With r2SCAN+rVV10, we obtain for clean p(2×2) Ge(100) with tilted (buckled) surface dimers and adsorbed SnCl$_{4}$ (coverage 0.78 × 10¹⁴ cm⁻², molecular state) (remark: partly dissociated, with a bond stretched by over 18%; the gap nearly closes, so it's sensitive to the cell and method; at best metastable, as a reacted form is lower in r2SCAN+rVV10) a shortest adsorbate–surface Cl–Ge distance of 2.31 Å and a largest Δd(Sn-Cl) on adsorption of 0.557 Å.